First-principles data

| crystal | symmetry | theory | result |
|---|---|---|---|
| Y2Fe2Al | Immm, No. 71 | DFT-r2SCAN | shear modulus 36 GPa; Young's modulus 91 GPa |
| GaTa3N6 | P1, No. 1 | DFT-r2SCAN | energy of formation -1.0 eV/atom |